Lu2 O5 Zr1 (space group Cmcm), (001) surface plane, 5.4 Å film
functional: r²SCAN+D3(BJ)
ionization energy: 4.5 eV

As2 S2 Se1 (space group P2<sub>1</sub>/c), two-dimensional (2D) nanosheet, 1 layer
functional: HSE06+D3
ionization energy: 6.2 eV

TiSnPt2Se8 (space group Cm), sheet, 3 layers
functional: DFT (r2SCAN)
remark: doubtful: the reference from which the result counts may be unsound
ionization energy: 5.5 eV

ordered HfS<sub>1.5</sub>Se<sub>0.5</sub> (space group Pm), two-dimensional (2D) nanosheet, 1 layer
functional: MGGAC
remark: doubtful
ionization energy: 6.8 eV

Se3 Sn1 (space group P2<sub>1</sub>/m), (100) surface plane, 16.8 Å film
functional: DFT-LDA
ionization energy: 4.8 eV

Cl1 Sb1 Se1 (space group C2/m), two-dimensional (2D) nanosheet, 4 layers
functional: HISS
ionization energy: 6.6 eV

CdHg4Se4Te (space group I-4m2), (100) surface, 6.6 Å film
functional: DFT (r2SCAN)
ionization energy: 5.2 eV

Bi4 Ge1 Se8 Sn1 (space group Cm), two-dimensional (2D) nanosheet, 1 layer
functional: r²SCAN+D3(BJ)
remark: doubtful
ionization energy: 5.8 eV

Hf1 S4 Sn1 (space group C2/c), two-dimensional (2D) nanosheet, 1 layer
functional: r²SCAN+rVV10
ionization energy: 7.0 eV

sodium zinc arsenate (NaZnAsO<sub>4</sub>) (space group I-4), (100) surface plane, 5.1 Å film
functional: DFT (PBEsol)
ionization energy: 6.0 eV

Mo1 S3 Se1 W1 (space group Pmc2<sub>1</sub>), two-dimensional (2D) nanosheet, 2 layers
functional: r²SCAN+D3(BJ)-ATM
remark: doubtful
ionization energy: 5.9 eV

Cd1 O2 Rb2 (space group Pbcn), (001) surface plane, 6.3 Å film
functional: DFT (PBEsol)
ionization energy: 2.2 eV

Ag2 Ge1 Mg1 Se4 (space group I-4), (100) surface plane, 14.8 Å film
functional: DFT-LDA
ionization energy: 6.1 eV

zircon-type scandium vanadate (space group I4<sub>1</sub>/amd), (110) surface plane, 9.6 Å film
functional: BLYP
ionization energy: 7.3 eV

K2NiF4-type Ca2SiO4 (space group I4/mmm), (001) surface, 11.6 Å film
functional: HISS
ionization energy: 5.4 eV

H1 Nb1 S2, P<sub>S</sub> center in a sheet, 1 in 18
functional: DFT (PBEsol)
remark: doubtful
ionization energy: 6.5 eV

potassium tribromide (KBr<sub>3</sub>) (space group R-3m), (11-20) surface plane, 10.6 Å film
functional: TASK
ionization energy: 6.6 eV

Cd1 Sn1 Te4 Zn2 (space group I-4), (100) surface plane, 13.0 Å film
functional: DFT-LDA
remark: doubtful: the cells may differ in a second way, such as a distortion that only some of them made, so their differences needn't come from the stated change
ionization energy: 5.1 eV

O2 Sc1 Sn1 (space group R-3m), (11-20) surface plane, 6.4 Å film
functional: DFT (r2SCAN)
ionization energy: 3.8 eV

Rb1 Sc1 Te2 (space group R-3m), (11-20) surface plane, 8.5 Å film
functional: DFT (PBEsol)
ionization energy: 4.3 eV

Li1 Rh1 S2 (space group P-3m1), (10-10) surface plane, 9.3 Å film
functional: DFT (r2SCAN)
ionization energy: 5.4 eV

C1 Co1 La1 (space group P2<sub>1</sub>/c), (010) surface plane, 6.2 Å film
functional: r²SCAN+rVV10
ionization energy: 2.5 eV

O1 Sr2 Te1 (space group Cmcm), (110) surface plane, 8.1 Å film
functional: DFT (r2SCAN)
ionization energy: 4.3 eV

Na3H2I, (100) film, about 9 Å thick (on the ordered crystal's own axes), with Ag for the outermost Na
functional: PBEsol+D3(BJ)
ionization energy: 5.4 eV

Rb1 S2 Sc1, (11-20) slab, about 10 Å thick, with K for the outermost Rb
functional: HISS
ionization energy: 5.3 eV

aluminium niobate (AlNbO<sub>4</sub>) (space group C2/c), (010) surface plane, 15.1 Å film
functional: DFT (r2SCAN)
ionization energy: 7.3 eV

O3 Sr1 V1 (space group P2<sub>1</sub>/m), (010) surface plane, 7.9 Å film
functional: HSEsol
ionization energy: 4.6 eV

Hf3 S1 Se2 Te3 (space group R3), two-dimensional (2D) nanosheet, 1 layer
functional: r²SCAN+D3(BJ)
ionization energy: 4.9 eV

Ca3N2 (space group P-3m1), (10-11) surface, 14.8 Å film
functional: WC
ionization energy: 2.5 eV

YAgSe2 (space group P-421m), (001) surface, 8.6 Å film
functional: HSEsol
ionization energy: 6.1 eV

MgMnBi2S4Br2 (space group C2/m), (110) surface, 11.1 Å film
functional: DFT (r2SCAN)
remark: not the ground state
ionization energy: 5.5 eV

Pb3Sn2Se2Te3 (space group R3m), (11-20) surface, 8.8 Å film
functional: vdW-DF-cx
ionization energy: 4.6 eV